Computed values

r2SCAN gives the (201) surface of ThRh2As [Pnma] (remark: on (201), next to Rh) a barrier to splitting gaseous CH4 in r2SCAN of 0.70 eV, a barrier to splitting adsorbed CH4 in r2SCAN of 0.92 eV, a transition-state energy for splitting CH4 in r2SCAN of 0.70 eV and an energy of CH4's fragments side by side in r2SCAN of 0.24 eV.
r2SCAN gives the GaRh3As2(001) surface [P2_1/m] (remark: on the second side of (001), next to Rh) a barrier to splitting gaseous CH4 in r2SCAN of 0.70 eV, a barrier to splitting adsorbed CH4 in r2SCAN of 0.77 eV, a transition-state energy for splitting CH4 in r2SCAN of 0.70 eV and an energy of CH4's fragments side by side in r2SCAN of 0.44 eV.
r2SCAN gives the AlNb3Zr2GeSi2(110) surface [P4_1] (remark: on (110), next to Nb and Zr) a barrier to splitting gaseous CH4 in r2SCAN of 0.07 eV and a transition-state energy for splitting CH4 in r2SCAN of 0.07 eV.
r2SCAN predicts that the Ir7Mg4As6(111) surface [Im-3m] (remark: on (111), next to Ir) has a barrier to splitting gaseous CH4 in r2SCAN of 0.65 eV, a barrier to splitting adsorbed CH4 in r2SCAN of 0.74 eV and a transition-state energy for splitting CH4 in r2SCAN of 0.65 eV.
r2SCAN gives the Bi3Zr5(0001) surface [P6_3/mcm] (remark: on (0001), next to Zr) a barrier to splitting gaseous CH4 in r2SCAN of 0.24 eV, a barrier to splitting adsorbed CH4 in r2SCAN of 0.44 eV, a transition-state energy for splitting CH4 in r2SCAN of 0.24 eV and an energy of CH4's fragments side by side in r2SCAN of -0.86 eV.
r2SCAN predicts that the (101) surface of ZnThN2 [Pnma] (remark: on (101), C next to Th, H to N and Th) has a barrier to splitting gaseous CH4 in r2SCAN of 0.88 eV, a barrier to splitting adsorbed CH4 in r2SCAN of 1.04 eV and a transition-state energy for splitting CH4 in r2SCAN of 0.88 eV.
r2SCAN gives the SnCa6O8(211) surface [Fm-3m] (remark: on (211), C next to Ca, H to Ca and O) a barrier to splitting gaseous CH4 in r2SCAN of 0.07 eV, a barrier to splitting adsorbed CH4 in r2SCAN of 0.38 eV and a transition-state energy for splitting CH4 in r2SCAN of 0.07 eV.
r2SCAN gives the AlGa2Nb(112) surface [I-4m2] (remark: on (112), next to Nb) a barrier to splitting gaseous CH4 in r2SCAN of 0.76 eV, a barrier to splitting adsorbed CH4 in r2SCAN of 0.92 eV and a transition-state energy for splitting CH4 in r2SCAN of 0.76 eV.
r2SCAN gives the TiSi15C16(10-10) surface [P3m1] (remark: on the TiSi3C4 side of (10−10), C next to Ti, H to C and Ti) a barrier to splitting gaseous CH4 in r2SCAN of 0.14 eV, a barrier to splitting adsorbed CH4 in r2SCAN of 0.62 eV and a transition-state energy for splitting CH4 in r2SCAN of 0.14 eV.
r2SCAN predicts that the GaIrNiSrGe(100) surface [P4/nmm] (remark: on (100), next to Ir) has a barrier to splitting gaseous CH4 in r2SCAN of 0.91 eV, a barrier to splitting adsorbed CH4 in r2SCAN of 1.09 eV, a transition-state energy for splitting CH4 in r2SCAN of 0.91 eV and an energy of CH4's fragments side by side in r2SCAN of 0.38 eV.
r2SCAN gives the (001) surface of Ca4ThB10C10 [P4/m] (remark: on the Ca4Th side of (001), next to Th) a barrier to splitting gaseous CH4 in r2SCAN of 0.50 eV, a barrier to splitting adsorbed CH4 in r2SCAN of 0.76 eV and a transition-state energy for splitting CH4 in r2SCAN of 0.50 eV.
r2SCAN predicts that the (113) surface of Ir3Pt19Cu2Si12 [P-42m] (remark: on the IrPt3 side of (113), next to Ir) has a barrier to splitting gaseous CH4 in r2SCAN of 0.24 eV, a barrier to splitting adsorbed CH4 in r2SCAN of 0.41 eV, a transition-state energy for splitting CH4 in r2SCAN of 0.24 eV and an energy of CH4's fragments side by side in r2SCAN of -0.15 eV.
r2SCAN gives the Bi8Rh5(10-1) surface [P-1] (remark: on (10−1), next to Rh) a barrier to splitting gaseous CH4 in r2SCAN of 1.44 eV, a transition-state energy for splitting CH4 in r2SCAN of 1.44 eV and an energy of CH4's fragments side by side in r2SCAN of 1.40 eV.
r2SCAN predicts that the (0001) surface of Y2Th3Sn3 [P63/mcm] (remark: on (0001), next to Y) has a barrier to splitting gaseous CH4 in r2SCAN of 0.48 eV, a barrier to splitting adsorbed CH4 in r2SCAN of 0.79 eV and a transition-state energy for splitting CH4 in r2SCAN of 0.48 eV.
r2SCAN predicts that the PtBaGe(210) surface [P2_13] (remark: on (210), C next to Ba, H to Ba and Ge) has a barrier to splitting gaseous CH4 in r2SCAN of 1.1 eV, a barrier to splitting adsorbed CH4 in r2SCAN of 1.26 eV, a transition-state energy for splitting CH4 in r2SCAN of 1.10 eV and an energy of CH4's fragments side by side in r2SCAN of 0.73 eV.
r2SCAN gives the antiferrodistortive TiSrO3(100) surface (remark: on (100), C next to Ti, H to O and Ti) a barrier to splitting gaseous CH4 in r2SCAN of 1.2 eV and a transition-state energy for splitting CH4 in r2SCAN of 1.20 eV.